Simulation summary

- orthorhombic BN (Fmm2, #42), atomically thin sheet, 2-layer: rev-vdW-DF2 harmonic average of the effective mass of holes over crystal directions 0.675 mₑ
- GaS (P-6m2): PBE+D3(BJ) harmonic average of the effective mass of holes over crystal directions 0.395 mₑ
- triclinic SnGeSi2O8 (P1, #1): PBE+D3(BJ) (remark: doubtful) harmonic average of the effective mass of holes over crystal directions 5.143 mₑ
- monoclinic LaLuTaNbO8 (P2, #3): DFT-PBEsol harmonic average of the effective mass of holes over crystal directions 1.906 mₑ, ω_max(Γ) of the simulation cell 792.2 cm^-1, ΔH_mix relative to Lu2TaNbO8 (P2) and La2TaNbO8 (P2) 17.42 meV atom⁻¹
- tetragonal Cs2InBiBrCl5 (I4mm, #107): DFT-PBE harmonic average of the effective mass of holes over crystal directions 0.187 mₑ
- monoclinic WMoS2Se2 (Pm, #6): r2SCAN+D3(BJ) harmonic average of the effective mass of holes over crystal directions 0.809 mₑ
- In3Se2S (Cm): DFT (LDA) harmonic average of the effective mass of holes over crystal directions 0.146 mₑ
- trigonal Sn4TeS3Se4 (P3m1, #156), atomically thin sheet, 2-layer: optB86b-vdW harmonic average of the effective mass of holes over crystal directions 0.414 mₑ
- Zn3CdTe2Se2 (Cmm2): optB88-vdW harmonic average of the effective mass of holes over crystal directions 0.172 mₑ
- monoclinic ordered Mg0.8Zn0.2O (C2/m, #12): revPBE+U (remark: doubtful) harmonic average of the effective mass of holes over crystal directions 1.415 mₑ
- monoclinic MgHgZn2S4 (Pm, #6): DFT-PBEsol harmonic average of the effective mass of holes over crystal directions 0.353 mₑ, ΔH_mix relative to HgZnS2 (R3m) and MgZnS2 (R3m) -1.362 meV atom⁻¹
- monoclinic Sn2GeSe6 (C2/m, #12): r2SCAN+D3(BJ) (remark: doubtful: the gap is so narrow that the bands may be inverted) harmonic average of the effective mass of holes over crystal directions 0.588 mₑ
- In4Ga2P3As3 (Cm): DFT-r2SCAN harmonic average of the effective mass of holes over crystal directions 0.120 mₑ
- InAlS3 (Cm), sheet, 2 layers: PBE+D3 harmonic average of the effective mass of holes over crystal directions 0.535 mₑ
- GeAs2-type SiP2, atomically thin sheet, 2-layer: r2SCAN+D3(BJ) harmonic average of the effective mass of holes over crystal directions 1.225 mₑ
- monoclinic GaScSb2SeTe5 (Pm, #6): DFT-PBE harmonic average of the effective mass of holes over crystal directions 0.448 mₑ
- triclinic MoTe4Br (P-1, #2), atomically thin sheet, 1L: DFT (LDA) harmonic average of the effective mass of holes over crystal directions 0.630 mₑ
- In3GaTe4 (Pm), sheet, 3 layers: r2SCAN+D3(BJ) harmonic average of the effective mass of holes over crystal directions 1.241 mₑ
- orthorhombic Be3ZnO4 (Amm2, #38): DFT (LDA) harmonic average of the effective mass of holes over crystal directions 1.309 mₑ
- rhombohedral Bi2Te3 (R-3m, #166), atomically thin sheet, 3-layer: DFT (LDA) harmonic average of the effective mass of holes over crystal directions 0.518 mₑ
- Ti2N2O (Cmc21): PBEsol+U (remark: doubtful) harmonic average of the effective mass of holes over crystal directions 2.062 mₑ
- trigonal Ga3Al3As3SbP2 (P31m, #157): DFT-PBEsol harmonic average of the effective mass of holes over crystal directions 0.232 mₑ, Voigt–Reuss–Hill shear modulus 40.46 GPa, isotropic Young's modulus in the Voigt–Reuss–Hill (VRH) scheme 102.3 GPa, ω_max(Γ) of the simulation cell 403.6 cm^-1, ΔH_mix relative to GaAlAsSb (P3m1) and GaAlAsP (P3m1) -6.563 meV atom⁻¹, VRH Poisson's ratio 0.264
- orthorhombic MgCd2Te2S (Imm2, #44): PBE+D3(BJ) (remark: doubtful) harmonic average of the effective mass of holes over crystal directions 0.561 mₑ
- orthorhombic In2PBr (Pmn2_1, #31): PBE+D3(BJ) (remark: doubtful: the k-points may have missed a band edge, or a crossing of bands) harmonic average of the effective mass of holes over crystal directions 0.568 mₑ
- HfZrSe4 (P2/c), sheet, 2 layers: r2SCAN+D3(BJ) harmonic average of the effective mass of holes over crystal directions 0.201 mₑ
- ZnTe: WC harmonic average of the effective mass of holes over crystal directions 0.161 mₑ [experiment: hole mass 0.68 m_e]
- monoclinic ordered GaS0.25Se0.75 (Cm, #8): GLLB-SC harmonic average of the effective mass of holes over crystal directions 0.389 mₑ
- tetragonal Ag2TlInI4 (I422, #97): DFT (LDA) harmonic average of the effective mass of holes over crystal directions 0.434 mₑ
- monoclinic MgZn4CdO6 (Cm, #8): DFT-PBEsol harmonic average of the effective mass of holes over crystal directions 0.484 mₑ, ΔH_mix relative to MgZn5O6 (P31m) and MgCd5O6 (P31m) 5.483 meV atom⁻¹
- trigonal SnSSe (P3m1, #156), atomically thin sheet, 4-layer: PBE+D3(BJ) harmonic average of the effective mass of holes over crystal directions 0.333 mₑ
- monoclinic Ca12N4AsP3 (Pm, #6): DFT-PBEsol harmonic average of the effective mass of holes over crystal directions 0.375 mₑ, ΔH_mix relative to Ca3NAs (Pnma) and Ca3NP (Pnma) 1.638 meV atom⁻¹
- W3S4Se2 (Cm), sheet, 1 layer: LAK harmonic average of the effective mass of holes over crystal directions 0.439 mₑ